zinc-blende gallium antimonide in F-43m, No. 216, B<sub>Ga</sub> defect, neutral / DFT (PBEsol) (remark: the host's gap nearly or wholly closes in this functional) / on-site IFC of B (isotropic): 8.4 eV/Å²
interfacial C dangling bond (Si₃ back-bonds) at nitrided SiO<sub>2</sub> on polar 4H-SiC, 0.9 Å into the 4H-SiC from interface 2, the C face, (000-1), of 4H-SiC against nitrided SiO2, total charge 0, reaction: C• + H2 → C-H + H / HSE06 hybrid DFT (remark: one path at one site in one model; this method missed its lab check) / E<sub>a</sub>,fwd: 0.13 eV / reverse barrier: 0.12 eV / energy of the final state relative to the initial state: 0.00 eV
CH<sub>3</sub>OH* dissociation into CH<sub>3</sub>* and OH* on the Al/Ni-terminated NiAl(110) surface / rev-vdW-DF2 (remark: not checked against measurements) / reaction energy with each species adsorbed separately: -0.41 eV
cubic molybdenum (Mo) in Im-3m, No. 229, in tension along [211], other stresses relaxed / r2SCAN meta-GGA / minimum eigenvalue of the acoustic tensor at 17.5% tensile strain: 23.5 GPa
cubic intermetallic ScAl in Pm-3m, No. 221, V<sub>Sc</sub> defect / r2SCAN meta-GGA / relaxation volume in a 108-site supercell: -10.5 Å3
amorphous Si3N4 with 4.3 NH2 and 4.3 NH per nm², reaction N-H* + MoCl5 → N-MoCl4* + HCl at a full inhibitor layer of benzotriazole (bound by benzotriazole + NH2* → C6H4N3* + NH3; 3.4 per nm²), 1.16 nm² cell / r²SCAN+rVV10 (remark: not checked against measurements; its edge-sharing tetrahedra may be unusually reactive; one patch of a glass that a learned potential made; other bonds change too; the by-product is still bonded; the slab has a lower form) / ΔE<sub>rxn</sub> from separated reactants to the byproduct-bound intermediate: 0.48 eV
amorphous Al<sub>2</sub>O<sub>3</sub> surface with an OH density of 7.2 nm⁻², reaction [C2H5O]* + Mo(PhEt)2 → [C2H5O]Mo(PhEt)* + PhEt (Mo(PhEt)2 = bis(ethylbenzene)molybdenum) at a full inhibitor layer of ethanol (bound by EtOH + OH* → C2H5O* + H2O; 5.4 per nm²), less one molecule per cell,, 1.11 nm² cell / r²SCAN+rVV10 (remark: not checked against measurements; from a constrained structure, not a true saddle; one patch of a glass that a learned potential made; the slab has a lower form; the top may be a constrained point on the way into the layer) / transition-state energy relative to the separated reactants: 2.11 eV
a shorted capacitor of tetragonal (P4mm) BaTiO3 (001) between Pd(001) electrodes, 17 cation planes thick, ending in TiO2, fcc Pd strained to fit the film, abrupt single-domain model / RPBE on r²SCAN+rVV10 geometries (remark: the same calculation in HSE06 missed its lab check; carriers spilled into the film in r2SCAN+rVV10, so barriers and fields reflect a pinned band edge, not the interface) / electron Schottky barrier height with polarization pointing away from the interface: 0.33 eV / electron barrier Φ<sub>e</sub> at the interface with positive bound polarization charge: -0.25 eV / depth of the valence-band maximum below the electrode Fermi level (P away from the interface): 1.56 eV / hole injection barrier at the electrode to which the polarization points: 2.14 eV
melt-quenched amorphous InGaZnO<sub>4</sub> (quench rate 270 K/ps), Ga atom (bonded to 4 O; 3.49 Å from the defect) at an O vacancy (charge +2; the missing O was bonded to 2 In and 2 Zn; nearest metals In at 2.4 Å, Zn at 2.4 Å, In at 2.4 Å, Zn at 2.5 Å and Zn at 3.2 Å) / r2SCAN meta-GGA (remark: not checked against measurements; a learned potential made the glass; without the cell's charged background, about 0.2 eV higher per unit of positive charge; with the core hole its sign may differ) / initial-state Ga 1s core-level shift (CLS) from the mean Ga binding energy in the defect-free film: -0.12 eV / defect-induced initial-state shift in the Ga 1s binding energy of the same atom: 0.15 eV
CaF2 in Fm-3m, interstitial W / HSE06 hybrid DFT (remark: the guest may have taken a host atom's site) / minimum W–F interatomic distance in charge state +5: 1.91 angstrom
cubic intermetallic Li<sub>2</sub>AuIn in F-43m, No. 216 / r²SCAN + Boltzmann transport (remark: this method missed its lab check) / phonon-limited electrical resistivity at 295 K: 8.93 uOhm cm / phonon-limited electrical resistivity at 373 K: 11.5 uOhm cm / phonon-limited electrical resistivity at 673 K: 21.2 uOhm cm
4H-SiC(0001), with one H on each top Si atom, after adsorbing 2.0 H per nm², 0.98 nm² cell / rev-vdW-DF2//r²SCAN+rVV10 (remark: a rebuilt layer, which a real surface needn't reach; on the hexagonally stacked one of this polytype's two terraces; r2SCAN+rVV10 missed its lab check on level shifts) / vacuum potential energy step change from the unmodified surface, relative to the deep-slab potential: -0.07 eV